Q: What does rev-vdW-DF2 give for the band of the C-H stretch of CH bonded to two C and Hf (5 modes per cell) at the reacting site before the step O-H* + (O)2Hf(C5H5)(NMe2)* → (O)3Hf(C5H5)* + HNMe2 (earlier: HfCp(NMe2)3 binds at O-H and loses NMe2 as HNMe2, then the grafted group loses NMe2 as HNMe2 to another O-H) on amorphous SiO2 with 4.1 OH per nm² (1.5 nm² cell) (remark: such values missed their lab check in r2SCAN+rVV10; one small patch, and a learned potential made the glass)?
A: The harmonic wavenumber (intensity-weighted mean) is 3136 cm-1.